Task: estimate the r2SCAN result for Al2LuYO6 in I-42m, No. 121 (same cell size and shape as LaLuAl2O6).
Answer: calculated Eg 4.26 eV